Compound; Space group; Theory; Result; measured
rubidium zirconate; Cmc21; r2SCAN; "density 3.68 g/cm³; energy above competing phases 82 meV/atom; cohesive energy 5.20 eV/atom"; -
potassium diiodoargentate; I4/mcm; r²SCAN+rVV10; "density 4.98 g/cm³; energy above competing phases 5 meV/atom; cohesive energy 2.73 eV/atom"; -
PbLuCuSe3; Cmcm; r2SCAN; "density 8.02 g/cm³; energy above competing phases -1 meV/atom; cohesive energy 4.24 eV/atom"; PbLuCuSe3 (orthorhombic): density 8.09 g/cm³ (calculated from X-ray cell)
germylrubidium; P21/m; r2SCAN; "density 2.83 g/cm³; energy above competing phases -36 meV/atom; cohesive energy 2.52 eV/atom"; -
K2Cd3Tl; P4332; r2SCAN; "density 5.67 g/cm³; energy above competing phases 38 meV/atom; cohesive energy 1.26 eV/atom; states at Fermi level 0.57 per eV per atom"; -
Dy2OS2; P21/c; r2SCAN; "density 7.02 g/cm³; energy above competing phases 9 meV/atom"; -
HfTe6Cl6; Pbcm; r²SCAN+rVV10; "density 4.88 g/cm³; energy above competing phases -7 meV/atom; cohesive energy 3.29 eV/atom"; -
RbSrI3; R-3; r²SCAN+rVV10; "density 3.70 g/cm³; cohesive energy 3.26 eV/atom"; -
MoPoSe2; P-6m2; r²SCAN+rVV10; "density 7.73 g/cm³; cohesive energy 3.91 eV/atom; states at Fermi level 0.342 per eV per atom"; -
Ba3BiN; Pm-3m; r²SCAN+rVV10; "density 6.30 g/cm³; energy above competing phases 62 meV/atom; cohesive energy 3.83 eV/atom"; -
wurtzite MgSe; P63mc; r2SCAN; "density 3.26 g/cm³; energy above competing phases -728 meV/atom; cohesive energy 3.59 eV/atom"; "MgSe (cubic): density 4.2 g/cm³; MgSe (phase not stated): cohesive energy 662 kJ/mol (heats of formation)"
HfWTc2; Fm-3m; r2SCAN; "density 14.51 g/cm³; energy above competing phases -48 meV/atom; cohesive energy 7.09 eV/atom; states at Fermi level 0.26 per eV per atom"; -
Cs2KSc3Hf2S10; Cm; r²SCAN+rVV10; "density 3.88 g/cm³; energy above competing phases -3 meV/atom; cohesive energy 5.31 eV/atom"; -
RbBaScBr6; P21; r²SCAN+rVV10; "density 4.18 g/cm³; energy above competing phases -4 meV/atom; cohesive energy 3.99 eV/atom"; -
hafnium monosilicide; Cmcm; r2SCAN; "density 10.17 g/cm³; energy above competing phases -81 meV/atom; cohesive energy 6.37 eV/atom; states at Fermi level 0.22 per eV per atom"; HfSi (FeB type, Pnma): density 10.27 g/cm³
CsK2PdH3; P4/mmm; r2SCAN; "density 3.29 g/cm³; cohesive energy 2.22 eV/atom"; -